First-principles data

compound, theory, smallest bond length between Al of the adsorbate and Ti of the surface [angstrom], shortest bond from adsorbate Al to surface Al [angstrom], smallest bond length between Cl of the adsorbate and Al of the surface [angstrom], smallest bond length between I of the adsorbate and Al of the surface [angstrom], Al–Cl bond length in the adsorbate [angstrom], Al–I bond length in the adsorbate [angstrom]
AlClI* on Al-terminated Al₃Ti(110), rev-vdW-DF2, 2.58, 2.87, 2.60, 3.04, 2.26, 2.63